crystal & system & method & remark & ΔE$_{ads}$ before reaction (negative if bound) [eV] & E$_{rxn}$ (separated products vs. separated reactants) [eV] & reaction energy excluding product desorption (separated reactants to adsorbed products) [eV] & desorption energy E$_{des}$ (gaseous product) [eV] \\
\hline
hydroxylated anatase-phase TiO$_{2}$ (001), terminal OH site density 4.7 per nm² & reaction OH* + MeSO3H → O3SMe* + H2O (surface group's replacement), 1.28 nm² simulation cell & rev-vdW-DF2//r²SCAN+rVV10 & not checked against measurements & -0.94 & -0.38 & -1.04 & 0.66 \\